Simulation summary

At the GGA-PBEsol level, BaSr2Fe2PbO9 (P-3m1) (remark: doubtful: the cell and its end members may not have kept one structure) shows an energy of mixing from Ba3Fe2PbO9 and Sr3Fe2PbO9 in the P-3m1 structure of 8.819 meV/atom.